GGA-PBEsol predicts that a neutral N vacancy (site 8 of 8) in GeSi2N4 (Pm) (28-atom cell, from the pure elements) (remark: doubtful) has a formation energy of 5.5 eV. GGA-PBEsol gives Al(Ru) (q = 0) (next to 8 Al, 3 Cu and 3 Ru) in intermetallic RuCuAl2 (#65) (vs. pure elements, 32 atoms/cell) a formation energy of 1.8 eV. r²SCAN gives a neutral O vacancy in rutile SnO2 (P42/mnm) (24-atom cell, Sn-rich) (remark: doubtful: it includes the strain energy of another functional's geometry) a formation energy of 1.8 eV. GGA-PBEsol gives O(i) (q = 0) in Al3PAsSb (#8) (vs. pure elements, 36 atoms/cell) (remark: doubtful) a formation energy of -2.4 eV. LDA predicts that In(Al) (q = 0) in indium gallium aluminum oxide In2GaAlO6 (#146) (vs. pure elements, 40 atoms/cell) (remark: doubtful: it includes the strain energy of another functional's geometry) has a formation energy of 3.9 eV. LDA gives a neutral Pb vacancy in CsPbBr3 (I4/mcm) (30-atom cell, from the pure elements) a formation energy of 3.0 eV. GGA-PBEsol predicts that Vac(P) (q = 0) in gold lead phosphide Au2PbP2 (#63) (vs. pure elements, 30 atoms/cell) has a formation energy of 2.3 eV. PET-OMAD-S (machine-learned potential) gives a neutral Li interstitial in WO3 (P-421m) (32-atom cell, W-rich) a formation energy of -2.7 eV.